Calculated properties

We ran CCSD(T)//ωB97X-D3(BJ) on the gas-phase ion-pair formation e⁻ + BCl2(OiPr) → BCl(OiPr)⁺ + Cl⁻ + e⁻ (remark: not checked against measurements) and found that its thermochemical threshold E_th(0 K) is 7.89 eV.

When H-atom loss on electron ionization of gaseous ZrH2Cl2 (products: ZrHCl2⁺ + H + 2 e⁻) is calculated with CCSD(T)//ωB97X-D3(BJ) (remark: not checked against measurements), the thermochemical threshold E_th(0 K) is 10.66 eV.

When the gas-phase dissociative ionization e⁻ + ZnH(OH) → Zn(OH) + H⁺ + 2 e⁻ is calculated with B2GP-PLYP-D3(BJ)//ωB97X-D3(BJ) (remark: not checked against measurements), the thermochemical threshold E_th(0 K) is 16.95 eV.

When the EI fragmentation FeH(CO)3 + e⁻ → [CO]⁺ + FeH(CO)2 + 2e⁻ (gas phase) is calculated with B2GP-PLYP-D3(BJ)//ωB97X-D3(BJ) (remark: not checked against measurements; a ground state's spin is unsure; spin-contaminated), the thermochemical threshold E_th(0 K) is 16.52 eV.